Calculated properties

crystal	space group	method	result
Tl3ReO6	P-1, No. 2	r2SCAN meta-GGA	shear modulus 8 GPa; Young's modulus 21 GPa
Li19Cu2Zn3Si8	P-4	DFT (PBEsol)	bulk modulus 52 GPa
La2Ga3AlN6	P1	r2SCAN meta-GGA	energy of formation -1.07 eV/atom
Zr3SeS5	Cm, No. 8	r2SCAN+rVV10	net moment 0.00 μB/atom
Zr3S4	I4132	r2SCAN meta-GGA	net moment 0.00 μB/atom
Li2SnMoO6	R3	r2SCAN+U	net moment 0.00 μB/atom
LiCuSi	Pnma, No. 62	r2SCAN, from the optical spectrum	plasma energy of the free electrons 5.20 eV
Li2Sn2Te3	R-3m, No. 166	r2SCAN+rVV10	static permittivity 181.6